DFT results

Task: estimate the HSE06 result for NaHgSe (010) (C2/m, monoclinic) (10.7 Å thick film).
Answer: ionisation energy 5.30 eV

Q: What does r2SCAN+D3(BJ) give for a freestanding sheet of Sn₃GeS₄Se₄ (Pm, monoclinic) (1L)?
A: The ionisation energy is 6.24 eV.

Q: What does LDA give for MgHgI₂ (112̄0) (R3̄m, rhombohedral) (8.2 Å thick film) (remark: doubtful: the cells may differ in a second way, such as a distortion that only some of them made, so their differences needn't come from the stated change)?
A: The ionisation energy is 5.70 eV.

Q: What does SCAN give for the (110) surface of Cs2In2As2O (C2/m) (12.1 Å film)?
A: The ionisation energy is 3.40 eV.

Q: What does r2SCAN give for AuAg₂SiSe₄ (100) (I4̄2m, tetragonal) (11.5 Å thick film)?
A: The ionisation energy is 5.95 eV.

Q: What does HISS give for CsKCd₂Sb₂ (112̄0) (P3̄m1, trigonal) (4.8 Å thick film)?
A: The ionisation energy is 3.36 eV.

Task: estimate the LAK result for the (010) surface of Ca2PF (Pmmn) (4.2 Å film).
Answer: ionisation energy 2.63 eV

Task: estimate the HSE12s+SOC result for InGa₃N₂As₂ (112̄0) (R3m, rhombohedral) (5.4 Å thick film).
Answer: ionisation energy 5.33 eV

Task: estimate the HSE03 result for KNaGe₂As₂ (112̄0) (P3m1, trigonal) (7.6 Å thick film).
Answer: ionisation energy 3.29 eV

Task: estimate the r2SCAN result for Li₂Cu₂TiS₄ (001) (I4̄2m, tetragonal) (22.5 Å thick film).
Answer: ionisation energy 3.92 eV

Q: What does LDA give for a slab model of the (100) surface of Tl₂HSBr (with a thickness of about 12 Å, orientation given in the ordered crystal's own axes)?
A: The ionisation energy is 5.11 eV.

Q: What does PBEsol give for YSc₄N₅ (100) (I4/m, tetragonal) (3.6 Å thick film)?
A: The ionisation energy is 3.52 eV.

Task: estimate the PBEsol result for SrZnOTe (112̄0) (P6₃mc, hexagonal) (10.4 Å thick film).
Answer: ionisation energy 4.64 eV

Q: What does HSE06 give for Tl₂ReCl₂Br₄ (110) (C2/m, monoclinic) (23.0 Å thick film) (remark: not the ground state)?
A: The ionisation energy is 6.67 eV.

Q: What does HSE06 give for the (11-20) surface of MgCd2ZnS4 (R3m) (6.0 Å film)?
A: The ionisation energy is 6.62 eV.

Task: estimate the TM result for a freestanding sheet of KSnFI₂ (P2₁/m, monoclinic) (2 monolayers).
Answer: ionisation energy 5.59 eV

Task: estimate the r2SCAN result for the (010) surface of Cd2SeTe (Cm) (11.1 Å film).
Answer: ionisation energy 5.71 eV

Q: What does HSEsol give for BaMnP₂S₈ (101̄0) (P3̄, trigonal) (10.0 Å thick film)?
A: The ionisation energy is 6.52 eV.

Q: What does TASK give for LuHOSe (010) (P2₁/m, monoclinic) (3.9 Å thick film)?
A: The ionisation energy is 5.12 eV.

Task: estimate the PBEsol result for Lu₂Zr₂O₇ (110) (C2/m, monoclinic) (16.3 Å thick film).
Answer: ionisation energy 6.59 eV

Q: What does PBEsol give for a slab model of the (112̄0) surface of FrLuS₂ (with a thickness of about 8 Å, orientation given in the ordered crystal's own axes)?
A: The ionisation energy is 4.19 eV.

Q: What does r2SCAN give for the (001) surface of CrBr2 (P42/mnm) (7.5 Å film)?
A: The ionisation energy is 5.62 eV.

Q: What does LDA give for a freestanding sheet of Sb₄Se₃Te₃ (Cm, monoclinic) (2 monolayers) (remark: doubtful)?
A: The ionisation energy is 5.28 eV.

Task: estimate the HISS result for BaTeS₃ (001) (Pnma, orthorhombic) (22.0 Å thick film).
Answer: ionisation energy 5.65 eV

Task: estimate the r2SCAN+D3(BJ)-ATM result for Cd₂Hg₂ZnTe₅ (100) (I4̄m2, tetragonal) (6.8 Å thick film).
Answer: ionisation energy 5.15 eV

Task: estimate the HSE06+D3 result for a freestanding sheet of CuF₃ (C2/m, monoclinic) (1L).
Answer: ionisation energy 11.84 eV

Task: estimate the LDA result for the (010) surface of GaAl4PAs4 (Cm) (8.0 Å film).
Answer: ionisation energy 5.56 eV

Q: What does HSE12+SOC give for BaSiF₆ (110) (Fm3̄m, cubic) (6.0 Å thick film)?
A: The ionisation energy is 9.94 eV.

Task: estimate the vdW-DF3-opt1 result for the (110) surface of HgZnO2 (I-42d) (7.0 Å film).
Answer: ionisation energy 6.32 eV

Q: What does LDA give for a sheet of SiAsS (P-1) (2 layers)?
A: The ionisation energy is 5.57 eV.

Task: estimate the r2SCAN+D3(BJ)-ATM result for RbSnCl₃ (100) (P2₁/m, monoclinic) (5.5 Å thick film).
Answer: ionisation energy 6.76 eV

Task: estimate the r2SCAN+rVV10 result for CsFeGaF₆ (112̄0) (P312, trigonal) (5.4 Å thick film).
Answer: ionisation energy 3.65 eV